r2SCAN run on hexagonal Zr6CoAs2 in P-62m, #189 finished: abs(CQ) for As = 10.1 MHz, As NQR frequency ν_NQR (highest line) = 5.06 MHz
r2SCAN run on BaCaGa2 in Pnma finished: abs(CQ) for Ca = 3.20 MHz, Ca NQR frequency ν_NQR (highest line) = 0.646 MHz, Vzz(Ga) = 5.59 ×10²¹ V/m², gallium electric field gradient (EFG) asymmetry parameter = 0.71, abs(CQ) for Ga = 23.1 MHz, Ga NQR frequency ν_NQR (highest line) = 12.5 MHz
r2SCAN+U run on tetragonal RaSrCu2O4 in P4/mmm, #123 finished: abs(CQ) for O = 8.34 MHz, O NQR frequency ν_NQR (highest line) = 2.39 MHz
r2SCAN run on monoclinic CsKAuF6 in Cm, #8 finished: abs(CQ) for K = 0.748 MHz, K NQR frequency ν_NQR (highest line) = 0.423 MHz
r2SCAN run on orthorhombic ScNiCu in Cmcm, #63 finished: abs(CQ) for Ni = 14.9 MHz, Ni NQR frequency ν_NQR (highest line) = 7.47 MHz, Vzz(Cu) = 5.36 ×10²¹ V/m², copper electric field gradient (EFG) asymmetry parameter = 0.23, abs(CQ) for Cu = 28.5 MHz, Cu NQR frequency ν_NQR (highest line) = 14.4 MHz
r2SCAN run on monoclinic CuCoS4 in P2/m, #10 finished: abs(CQ) for Co = 11.0 MHz, Co NQR frequency ν_NQR (highest line) = 2.28 MHz
r2SCAN run on tetragonal SmNi2Ge2 in I4/mmm, #139 finished: abs(CQ) for Ge = 40.4 MHz, Ge NQR frequency ν_NQR (highest line) = 6.73 MHz
r2SCAN+rVV10 run on monoclinic YCI in C2/m, #12 finished: abs(CQ) for I = 137 MHz, I NQR frequency ν_NQR (highest line) = 40.4 MHz
r2SCAN+rVV10 run on triclinic C8H8BrNO4S in P-1, #2 finished: abs(CQ) for S = 6.58 MHz, S NQR frequency ν_NQR (highest line) = 3.30 MHz, Vzz(Br) = 73.8 ×10²¹ V/m², bromine electric field gradient (EFG) asymmetry parameter = 0.11, abs(CQ) for Br = 551 MHz, Br NQR frequency ν_NQR (highest line) = 276 MHz
r2SCAN+rVV10 run on monoclinic ordered Ba0.5Sr0.5As3 in Cm, #8 finished: abs(CQ) for Sr = 18.1 MHz, Sr NQR frequency ν_NQR (highest line) = 2.88 MHz
r2SCAN run on tetragonal CaPd2Al2 in I4/mmm, #139 finished: abs(CQ) for Pd = 56.6 MHz, Pd NQR frequency ν_NQR (highest line) = 17.0 MHz, Vzz(Al) = -0.36 ×10²¹ V/m², aluminum electric field gradient (EFG) asymmetry parameter = 0.00, abs(CQ) for Al = 1.29 MHz, Al NQR frequency ν_NQR (highest line) = 0.386 MHz
r2SCAN run on orthorhombic Zr2NbGe6 in C222, #21 finished: abs(CQ) for Nb = 25.5 MHz, Nb NQR frequency ν_NQR (highest line) = 4.25 MHz
r2SCAN+rVV10 run on wurtzite indium(III) arsenide finished: abs(CQ) for As = 5.60 MHz, As NQR frequency ν_NQR (highest line) = 2.80 MHz
r2SCAN run on trigonal ZnTiTeO6 in P-31c, #163 finished: abs(CQ) for Ti = 17.4 MHz, Ti NQR frequency ν_NQR (highest line) = 3.73 MHz, Vzz(Te) = 2.36 ×10²¹ V/m², tellurium electric field gradient (EFG) asymmetry parameter = 0.00, Vzz(O) = 9.71 ×10²¹ V/m², oxygen electric field gradient (EFG) asymmetry parameter = 0.65
r2SCAN run on Sc2CoRh in P4/mmm finished: abs(CQ) for Co = 3.72 MHz, Co NQR frequency ν_NQR (highest line) = 0.798 MHz, Vzz(Rh) = 0.75 ×10²¹ V/m², rhodium electric field gradient (EFG) asymmetry parameter = 0.00
r2SCAN+U run on monoclinic Sr2ZrVO6 in P21/c, #14 finished: abs(CQ) for Zr = 25.8 MHz, Zr NQR frequency ν_NQR (highest line) = 7.53 MHz, Vzz(V) = 7.19 ×10²¹ V/m², vanadium electric field gradient (EFG) asymmetry parameter = 0.11, abs(CQ) for V = 9.04 MHz, V NQR frequency ν_NQR (highest line) = 1.93 MHz
r2SCAN+rVV10 run on monoclinic NH4Sm(C2O4)(SO4)·H2O in P21/c, #14 finished: abs(CQ) for S = 1.86 MHz, S NQR frequency ν_NQR (highest line) = 1.04 MHz
r2SCAN+rVV10 run on tetragonal LiClO2 (lithium chlorite) in P42/ncm, #138 finished: abs(CQ) for Cl = 106 MHz, Cl NQR frequency ν_NQR (highest line) = 54.9 MHz, Vzz(O) = 24.2 ×10²¹ V/m², oxygen electric field gradient (EFG) asymmetry parameter = 0.33, abs(CQ) for O = 15.0 MHz, O NQR frequency ν_NQR (highest line) = 4.40 MHz
r2SCAN+U run on rhombohedral Sr6BiFe(BO3)6 in R-3, #148 finished: abs(CQ) for Bi = 73.9 MHz, Bi NQR frequency ν_NQR (highest line) = 12.3 MHz, Vzz(Fe) = 1.35 ×10²¹ V/m², iron electric field gradient (EFG) asymmetry parameter = 0.00, Vzz(B) = 3.10 ×10²¹ V/m², boron electric field gradient (EFG) asymmetry parameter = 0.21
r2SCAN+rVV10 run on rhombohedral Cu3NbTe3S in R3m, #160 finished: abs(CQ) for S = 8.47 MHz, S NQR frequency ν_NQR (highest line) = 4.24 MHz
r2SCAN run on β-BaZn2As2 in I4/mmm finished: abs(CQ) for Zn = 1.30 MHz, Zn NQR frequency ν_NQR (highest line) = 0.390 MHz, Vzz(As) = -0.05 ×10²¹ V/m², arsenic electric field gradient (EFG) asymmetry parameter = 0.00, abs(CQ) for As = 0.394 MHz, As NQR frequency ν_NQR (highest line) = 0.197 MHz
r2SCAN run on monoclinic Ca2HfTaN4 in P2/m, #10 finished: abs(CQ) for Ta = 517 MHz, Ta NQR frequency ν_NQR (highest line) = 110 MHz
r2SCAN+U run on BaNi2(AsO4)2 in R-3 finished: abs(CQ) for Ni = 0.538 MHz, Ni NQR frequency ν_NQR (highest line) = 0.269 MHz, Vzz(As) = -6.75 ×10²¹ V/m², arsenic electric field gradient (EFG) asymmetry parameter = 0.00, abs(CQ) for As = 50.7 MHz, As NQR frequency ν_NQR (highest line) = 25.4 MHz
r2SCAN run on trigonal Cs2Sc2Sb2O7 in P-3m1, #164 finished: abs(CQ) for Sc = 0.341 MHz, Sc NQR frequency ν_NQR (highest line) = 0.073 MHz, Vzz(Sb) = -33.1 ×10²¹ V/m², antimony electric field gradient (EFG) asymmetry parameter = 0.00, abs(CQ) for Sb = 435 MHz, Sb NQR frequency ν_NQR (highest line) = 130 MHz
r2SCAN+rVV10 run on SrCuInSe3 in P21/m finished: abs(CQ) for Cu = 6.76 MHz, Cu NQR frequency ν_NQR (highest line) = 3.84 MHz, Vzz(In) = -6.95 ×10²¹ V/m², indium electric field gradient (EFG) asymmetry parameter = 0.18, abs(CQ) for In = 130 MHz, In NQR frequency ν_NQR (highest line) = 21.6 MHz
r2SCAN run on tetragonal MoCrB2 in I-4m2, #119 finished: abs(CQ) for Cr = 9.62 MHz, Cr NQR frequency ν_NQR (highest line) = 5.00 MHz
r2SCAN run on orthorhombic ZnGaAl4 in Cmcm, #63 finished: abs(CQ) for Ga = 16.7 MHz, Ga NQR frequency ν_NQR (highest line) = 8.48 MHz
r2SCAN run on tetragonal Cu2AuGa in P4/mmm, #123 finished: abs(CQ) for Ga = 1.00 MHz, Ga NQR frequency ν_NQR (highest line) = 0.502 MHz
r2SCAN run on RbLaTa2O7 in P4/mmm finished: abs(CQ) for La = 18.9 MHz, La NQR frequency ν_NQR (highest line) = 4.04 MHz, Vzz(Ta) = -9.72 ×10²¹ V/m², tantalum electric field gradient (EFG) asymmetry parameter = 0.00, abs(CQ) for Ta = 745 MHz, Ta NQR frequency ν_NQR (highest line) = 160 MHz
r2SCAN run on cubic Ra2SrRuO6 in Fm-3m, #225 finished: abs(CQ) for O = 2.11 MHz, O NQR frequency ν_NQR (highest line) = 0.600 MHz
r2SCAN+rVV10 run on triclinic C11H14N2OS in P-1, #2 finished: abs(CQ) for S = 34.0 MHz, S NQR frequency ν_NQR (highest line) = 18.5 MHz
r2SCAN run on rhombohedral KScO2 in R-3m, #166 finished: abs(CQ) for Sc = 16.4 MHz, Sc NQR frequency ν_NQR (highest line) = 3.51 MHz, Vzz(O) = -0.132 ×10²¹ V/m², oxygen electric field gradient (EFG) asymmetry parameter = 0.00, abs(CQ) for O = 0.082 MHz, O NQR frequency ν_NQR (highest line) = 0.025 MHz